Computed values

zinc-blende AlP (space group F-43m) by PBEsol → ε_s 10.5; vs experiment: static permittivity = 9.8 (300 K)